Q: What does r2SCAN+rVV10 give for Tl$_3$BiTe (P2$_1$/m)?
A: The reflectance (450 nm) is 56 %, the reflectance (550 nm) is 54 %, the reflectance (633 nm) is 52 % and the reflectance (650 nm) is 52 %.

Task: estimate the r2SCAN+rVV10 result for C$_8$HF$_7$N$_2$ (P3$_2$).
Answer: hole mass (along c) 6.1 m_e

Task: estimate the r2SCAN+rVV10 result for Pb2Cu(OH)4Cl2 (P4mm).
Answer: bulk over shear modulus 2.29, longitudinal sound speed 3.43 km/s, transverse sound speed 1.80 km/s, mean sound speed 2.01 km/s, Debye temperature 247 K and minimum lattice thermal conductivity 0.66 W/(m K)

Q: What does DFT (r2SCAN) give for BaPdCuSi (R3m)?
A: The mean Bader charge (Ba) is 1.23 e, the mean Bader charge (Pd) is -0.89 e, the mean Bader charge (Cu) is -0.19 e and the mean Bader charge (Si) is -0.15 e.

Q: What does DFT (r2SCAN) give for GaCrSe3 (Pnma)?
A: The electron density of states mass is 6.8 m_e, the effective density of conduction states at 300 K is 4.5e+20 per cm³, the distance to the next conduction band of its spin is 0.00 eV, the hole mass is 2.7 m_e, the hole density of states mass is 2.8 m_e and the effective density of valence states at 300 K is 1.2e+20 per cm³.

Task: estimate the r2SCAN+rVV10 shifted to the HSE06 gap result for K$_2$PaTe$_3$ (C2/m).
Answer: refractive index at long wavelengths 2.23, electronic permittivity 4.96, refractive index at 589 nm 2.35, birefringence at long wavelengths 0.104, birefringence at 589 nm 0.137 and onset of direct absorption at 1 per μm 3.01 eV

Task: estimate the hybrid DFT (HSE06) result for Rb$_2$MgGeTe$_4$ (I$\bar{4}$2m).
Answer: calculated least direct gap 1.66 eV, calculated band gap with spin-orbit coupling 1.26 eV and calculated least direct gap with spin-orbit coupling 1.64 eV

Q: What does DFT (r2SCAN) give for YPbH (P$\bar{6}$m2)?
A: The width of hyperbolic range is 0.54 eV and the mean interband ε2 from 800 to 2500 nm is 3.2.

Q: What does DFT (r2SCAN) give for HoMn$_{12}$ (I$\bar{4}$m2)?
A: The net moment without 4f moments is 0.00 μB per formula unit.

Q: What does r2SCAN+rVV10 give for Cs$_2$SeCl$_6$ (Fm$\bar{3}$m)?
A: The field gradient Vzz (Cs) is 0.00 ×10²¹ V/m², the field gradient Vzz (Se) is 0.00 ×10²¹ V/m², the field gradient Vzz (Cl) is 21.4 ×10²¹ V/m², the field gradient's asymmetry (Cl) is 0.00, the quadrupole coupling size (Cl) is 42.4 MHz and the highest NQR line (Cl) is 21.2 MHz.

Q: What does DFT (r2SCAN) give for La$_4$RhPd$_2$ (Cm)?
A: The mean Bader charge (La) is 1.19 e, the mean Bader charge (Rh) is -1.70 e and the mean Bader charge (Pd) is -1.54 e.

Q: What does DFT (r2SCAN) give for Ag2CdTiS4 (I-42m)?
A: The distance to the next valence band is 0.44 eV.

Task: estimate the r2SCAN+rVV10 result for Bi3Cs3Se8U (R-3m).
Answer: energy above hull 4 meV/atom, cohesive energy 3.56 eV/atom, density 5.95 g/cm³ and formation energy with spin-orbit coupling -0.991 eV/atom

Q: What does r2SCAN+rVV10 give for Cs$_3$Bi$_2$NpS$_6$ (C2/m)?
A: The electron mass (at 5° from a) is 0.51 m_e, the electron mass (along b) is 0.59 m_e and the electron mass (at 5° from the normal to the ab plane) is 4.4 m_e.

Task: estimate the DFT (r2SCAN) result for Ca$_2$Pt$_3$GaSi$_4$ (P$\bar{4}$m2).
Answer: interband ε2 (0.5 eV) 69, interband ε2 (0.75 eV) 37, interband ε2 (1 eV) 23, interband ε2 (1.25 eV) 19, interband ε2 (1.5 eV) 18 and interband ε2 (2 eV) 11

Task: estimate the DFT (r2SCAN) result for MgPt$_4$Zn$_3$ (I4/mmm).
Answer: calculated band gap 0.0 eV

Q: What does DFT (r2SCAN) give for ScCo$_2$RuB (P4/mmm)?
A: The magnetisation is 0.36 T and the spin polarisation at Fermi level is -70 %.

Task: estimate the r2SCAN+rVV10 result for Fr$_2$Ga$_2$As$_2$O (C2/m).
Answer: volume 27 Å³/atom

Task: estimate the DFT (r2SCAN) result for Sc$_4$N (C2/c).
Answer: field gradient Vzz (N) 0.49 ×10²¹ V/m², field gradient's asymmetry (N) 0.43, quadrupole coupling size (N) 0.244 MHz and highest NQR line (N) 0.209 MHz

Task: estimate the DFT (r2SCAN) result for CaMgCu$_2$ (Pnma).
Answer: resistivity times mean free path along worst axis 35.1 ×10⁻¹⁶ Ω m²

Task: estimate the r2SCAN+rVV10 result for K2TlRuCl6 (P-1).
Answer: field gradient Vzz (Ru) -20.8 ×10²¹ V/m², field gradient's asymmetry (Ru) 0.20, quadrupole coupling size (Ru) 232 MHz and highest NQR line (Ru) 68.9 MHz

Task: estimate the hybrid DFT (HSE06) result for KEuFeH$_6$ (F$\bar{4}$3m).
Answer: calculated band gap 2.1 eV

Q: What does DFT (r2SCAN) give for Hf3SnO8 (P2)?
A: The electron mass (at 34° from the normal to the ab plane) is 0.95 m_e, the electron mass (along b) is 0.96 m_e and the electron mass (at 34° from a) is 1.9 m_e.

Task: estimate the r2SCAN+rVV10 result for Ag$_3$Bi$_3$TiSe$_8$ (R$\bar{3}$m).
Answer: nearest neighbours (Ti–Se) 2.62 Å, nearest neighbours (Ag–Se) 2.80 Å and nearest neighbours (Bi–Se) 2.92 Å